short-circuited TiN(111)/Hf₀.₅Zr₀.₅O₂(001)/TiN(111) capacitor with a polar Pca2_1 film and Ti-terminated electrodes, 8 cation planes thick, ordered alloy, at -1% biaxial strain, rock-salt TiN strained to fit the film, abrupt single-domain model, polarization counted from cubic fluorite by spin-polarized r2SCAN+rVV10 on geometries relaxed without spin (remark: the same calculation in r2SCAN+rVV10 missed its lab check; includes any change in the interface's bonding) → change in the electron barrier on polarization switching (pointing away from the electrode minus toward it) -0.03 eV
FE Hf₀.₅Zr₀.₅O₂(111) (Pca2_1) between (111)-oriented iridium plates with no voltage across them, 6 cation planes thick, ordered alloy, fcc Ir strained to fit the film, abrupt single-domain model, polarization counted from cubic fluorite, with 1/2 H added for each outermost cation at its top interface, at the top electrode by LDA on r2SCAN+rVV10 geometries (remark: the same calculation in r2SCAN+rVV10 missed its lab check; includes any change in the interface's bonding) → change in the electron barrier on polarization switching (pointing away from the electrode minus toward it) 0.15 eV
FE PbZr₀.₅Ti₀.₅O₃ (tetragonal, P4mm, (001) orientation) between the Ir-terminated faces of two IrAl(001) electrodes shorted together, 17 cation planes thick, ending in PbO, ordered alloy, CsCl-type IrAl strained to fit the film, abrupt single-domain model by LDA on r2SCAN+rVV10 geometries (remark: the same calculation in r2SCAN+rVV10 missed its lab check; the electrode is strained by up to 5.7%; includes any change in the interface's bonding) → change in the electron barrier on polarization switching (pointing away from the electrode minus toward it) -0.02 eV
MFM capacitor at V = 0 (film: Pca21 Hf₀.₅Zr₀.₅O₂ (111), both electrodes: Ru (0001)), 6 cation planes thick, ordered alloy, hcp Ru strained to fit the film, abrupt single-domain model, polarization counted from cubic fluorite, with Mg in place of all the outermost cations and 1 O removed for each outermost cation at its top interface, at the bottom electrode by r2SCAN+rVV10 (remark: this method missed its lab check; includes any change in the interface's bonding) → change in the electron barrier on polarization switching (pointing away from the electrode minus toward it) -0.26 eV, effective screening length -0.040 Å
T-phase (P4mm) PbZr₀.₅Ti₀.₅O₃ (001) layer between two grounded Rh (001) contacts, 16 cation planes thick, ending in (Zr,Ti)O2 below and PbO above, ordered alloy, fcc Rh strained to fit the film, single domain, at the bottom electrode by PBEsol on r2SCAN+rVV10 geometries (remark: the same calculation in r2SCAN+rVV10 missed its lab check; the electrode is strained by up to 6.0%; an interface reacted; includes any change in the interface's bonding) → change in the electron barrier on polarization switching (pointing away from the electrode minus toward it) 0.66 eV
short-circuited IrO₂(100)/Hf₀.₅Zr₀.₅O₂(001)/IrO₂(100) capacitor with a polar Pca2_1 film and O-terminated electrodes, 10 cation planes thick, ordered alloy, rutile IrO2 strained to fit the film, abrupt single-domain model, polarization counted from cubic fluorite by r2SCAN+rVV10 (remark: this method missed its lab check; includes any change in the interface's bonding) → change in the electron barrier on polarization switching (pointing away from the electrode minus toward it) 2.06 eV, effective screening length 0.277 Å
a shorted capacitor of wurtzite Al0.67Sc0.33N (0001) on Pt(111) and under Hf-ended HfN(111), 8 cation planes thick, ordered alloy with zigzag chains of the rarer cation, fcc Pt and rock-salt HfN strained to fit the film, abrupt single-domain model, at the bottom electrode by RPBE on r2SCAN+rVV10 geometries (remark: the same calculation in r2SCAN+rVV10 missed its lab check; a band edge may be pinned at the Fermi level; includes any change in the interface's bonding) → change in the electron barrier on polarization switching (pointing away from the electrode minus toward it) -0.58 eV
WZ AlN(0001) between (0001)-oriented ruthenium plates with no voltage across them, 8 cation planes thick, hcp Ru strained to fit the film, abrupt single-domain model, with 1 N added for each outermost cation at its top interface, at the bottom electrode by TASK on r2SCAN+rVV10 geometries (remark: the same calculation in r2SCAN+rVV10 missed its lab check; includes any change in the interface's bonding) → change in the electron barrier on polarization switching (pointing away from the electrode minus toward it) -0.05 eV
a shorted capacitor of wurtzite Al0.67Sc0.33N (0001) between Pt(111) electrodes, 8 cation planes thick, ordered alloy with zigzag chains of the rarer cation, fcc Pt strained to fit the film, single domain, with In in place of all the outermost cations at its top interface, at the top electrode by spin-polarized r2SCAN+rVV10 on geometries relaxed without spin (remark: the same calculation in r2SCAN+rVV10 missed its lab check; a band edge is near the Fermi level in r2SCAN+rVV10, so carriers may spill into the film; an interface reacted; includes any change in the interface's bonding) → change in the electron barrier on polarization switching (pointing away from the electrode minus toward it) -0.84 eV
a shorted capacitor of polar (Pca21) ZrO2 (001) between Ti-ended TiN(111) electrodes, 8 cation planes thick, rock-salt TiN strained to fit the film, abrupt single-domain model, polarization counted from cubic fluorite, with 1/2 F added for each outermost cation at its top interface, at the top electrode by RPBE on r2SCAN+rVV10 geometries (remark: the same calculation in r2SCAN+rVV10 missed its lab check; a band edge is near the Fermi level in r2SCAN+rVV10, so carriers may spill into the film; electrons in the film probably pin an interface's barrier; includes any change in the interface's bonding) → change in the electron barrier on polarization switching (pointing away from the electrode minus toward it) -0.09 eV
a shorted capacitor of polar (Pca21) Hf0.5Zr0.5O2 (001) between Mo(110) electrodes, 8 cation planes thick, ordered alloy, bcc Mo strained to fit the film, abrupt single-domain model, polarization counted from cubic fluorite, with 1/6 O removed for each outermost cation at its top interface, at the bottom electrode by RPBE on r2SCAN+rVV10 geometries (remark: the same calculation in r2SCAN+rVV10 missed its lab check; includes any change in the interface's bonding) → change in the electron barrier on polarization switching (pointing away from the electrode minus toward it) 0.05 eV
a shorted capacitor of tetragonal (P4mm) PbZr0.5Ti0.5O3 (001) between Ni(001) electrodes, 17 cation planes thick, ending in PbO, ordered alloy, fcc Ni strained to fit the film, single domain by PBEsol with a finer k-mesh on r2SCAN+rVV10 geometries (remark: the same calculation in r2SCAN+rVV10 missed its lab check; an interface reacted; includes any change in the interface's bonding) → change in the electron barrier on polarization switching (pointing away from the electrode minus toward it) 0.16 eV
a shorted capacitor of wurtzite Al0.67Sc0.33N (0001) between Mo(110) electrodes, 8 cation planes thick, ordered alloy with zigzag chains of the rarer cation, bcc Mo strained to fit the film, abrupt single-domain model, with Al in place of all the outermost cations at its top interface, at the bottom electrode by PBEsol with a finer k-mesh on r2SCAN+rVV10 geometries (remark: the same calculation in r2SCAN+rVV10 missed its lab check; includes any change in the interface's bonding) → change in the electron barrier on polarization switching (pointing away from the electrode minus toward it) -0.48 eV
MFM capacitor at V = 0 (film: Pca21 HfO₂ (001), both electrodes: Ru (0001)), monodomain layer 8 cation planes thick, abrupt junctions, hcp Ru strained to be commensurate with it, P taken as the difference from cubic fluorite by r2SCAN+rVV10 (remark: this method missed its lab check; the electrode is strained by up to 6.4%; includes any change in the interface's bonding) → change in the electron barrier on polarization switching (pointing away from the electrode minus toward it) -0.50 eV, effective screening length -0.037 Å
FE Hf₀.₅Zr₀.₅O₂(111) (Pca2_1) between (111)-oriented platinum plates with no voltage across them, 6 cation planes thick, ordered alloy, fcc Pt strained to fit the film, abrupt single-domain model, polarization counted from cubic fluorite, with Si in place of all the outermost cations at its top interface, at the bottom electrode by PBEsol on r2SCAN+rVV10 geometries (remark: the same calculation in r2SCAN+rVV10 missed its lab check; an electrode reconstructed; rough, as the potential in the film isn't linear; includes any change in the interface's bonding) → change in the electron barrier on polarization switching (pointing away from the electrode minus toward it) -0.21 eV
a shorted capacitor of tetragonal (P4mm) PbTiO3 (001) between Rh(001) electrodes, 16 cation planes thick, ending in TiO2 below and PbO above, fcc Rh strained to fit the film, abrupt single-domain model, at the bottom electrode by LDA on r2SCAN+rVV10 geometries (remark: the same calculation in r2SCAN+rVV10 missed its lab check; carriers spilled into the film in r2SCAN+rVV10, so barriers and fields reflect a pinned band edge, not the interface; includes any change in the interface's bonding) → change in the electron barrier on polarization switching (pointing away from the electrode minus toward it) 1.05 eV
a shorted capacitor of wurtzite Al0.67Sc0.33N (0001) between Ti-ended TiN(111) electrodes, 8 cation planes thick, ordered alloy with zigzag chains of the rarer cation, rock-salt TiN strained to fit the film, single domain, with Ga in place of all the outermost cations at its top interface, at the bottom electrode by PBEsol on r2SCAN+rVV10 geometries (remark: the same calculation in r2SCAN+rVV10 missed its lab check; the electrode is strained by up to 5.6%; an interface reacted; carriers spilled into the film in r2SCAN+rVV10, so barriers and fields reflect a pinned band edge, not the interface; includes any change in the interface's bonding) → change in the electron barrier on polarization switching (pointing away from the electrode minus toward it) -1.28 eV
a shorted capacitor of polar (Pca21) Hf0.5Zr0.5O2 (001) between Ta-ended TaN(111) electrodes, 8 cation planes thick, ordered alloy, rock-salt TaN strained to fit the film, abrupt single-domain model, polarization counted from cubic fluorite, with 1/2 O removed and 1/2 N added for each outermost cation at its top interface, at the top electrode by TASK on r2SCAN+rVV10 geometries (remark: the same calculation in r2SCAN+rVV10 missed its lab check; an electrode reconstructed; a band edge is near the Fermi level in r2SCAN+rVV10, so carriers may spill into the film; electrons in the film probably pin an interface's barrier; includes any change in the interface's bonding) → change in the electron barrier on polarization switching (pointing away from the electrode minus toward it) 1.47 eV
short-circuited VN(111)/Zn₀.₆₇Mg₀.₃₃O(0001)/VN(111) capacitor with a wurtzite film and N-terminated electrodes, ferroelectric: 8 cation layers, single domain, ordering: zigzag minority-cation chains, electrodes: rock-salt VN strained to the ferroelectric, interfaces: abrupt by RPBE on r2SCAN+rVV10 geometries (remark: the same calculation in r2SCAN+rVV10 missed its lab check; an electrode reconstructed; a band edge may be pinned at the Fermi level; includes any change in the interface's bonding) → change in the electron barrier on polarization switching (pointing away from the electrode minus toward it) -0.40 eV
shorted capacitor of polar (Pca21) Hf0.5Zr0.5O2 (001) on Ti-ended TiN(111) and under W(110), 8 cation planes thick, ordered alloy, rock-salt TiN and bcc W strained to fit the film, abrupt single-domain model, polarization counted from cubic fluorite, at the top electrode by r2SCAN+rVV10 (remark: this method missed its lab check; includes any change in the interface's bonding) → change in the electron barrier on polarization switching (pointing away from the electrode minus toward it) -0.62 eV, effective screening length -0.051 Å
short-circuited RuO₂(100)/Hf₀.₅Zr₀.₅O₂(001)/RuO₂(100) capacitor with a polar Pca2_1 film and O-terminated electrodes, 8 cation planes thick, ordered alloy, rutile RuO2 strained to fit the film, abrupt single-domain model, polarization counted from cubic fluorite, with 1 O removed for each outermost cation at its top interface, at the top electrode by PBEsol on r2SCAN+rVV10 geometries (remark: the same calculation in r2SCAN+rVV10 missed its lab check; an electrode reconstructed; sensitive to spin; includes any change in the interface's bonding) → change in the electron barrier on polarization switching (pointing away from the electrode minus toward it) -0.14 eV
MFM capacitor at V = 0 (film: Pca21 ZrO₂ (001), both electrodes: Mo (110)), 8 cation layers thick, bcc Mo strained to match the film, single domain with abrupt interfaces, polarization relative to cubic fluorite by r2SCAN+rVV10 (remark: this method missed its lab check; includes any change in the interface's bonding) → change in the electron barrier on polarization switching (pointing away from the electrode minus toward it) 0.03 eV, effective screening length 0.002 Å
a shorted capacitor of tetragonal (P4mm) PbZr0.5Ti0.5O3 (001) between Pt(001) electrodes, 16 cation planes thick, ending in (Zr,Ti)O2 below and PbO above, ordered alloy, fcc Pt strained to fit the film, abrupt single-domain model, at the top electrode by PBEsol with a finer k-mesh on r2SCAN+rVV10 geometries (remark: the same calculation in r2SCAN+rVV10 missed its lab check; includes any change in the interface's bonding) → change in the electron barrier on polarization switching (pointing away from the electrode minus toward it) 0.68 eV
FE PbZr₀.₅Ti₀.₅O₃ (tetragonal, P4mm, (001) orientation) between the Ni-terminated faces of two NiAl(001) electrodes shorted together, 16 cation planes thick, ending in (Zr,Ti)O2 below and PbO above, ordered alloy, CsCl-type NiAl strained to fit the film, abrupt single-domain model, at the top electrode by LDA on r2SCAN+rVV10 geometries (remark: the same calculation in r2SCAN+rVV10 missed its lab check; carriers spilled into the film in r2SCAN+rVV10, so barriers and fields reflect a pinned band edge, not the interface; includes any change in the interface's bonding) → change in the electron barrier on polarization switching (pointing away from the electrode minus toward it) 0.88 eV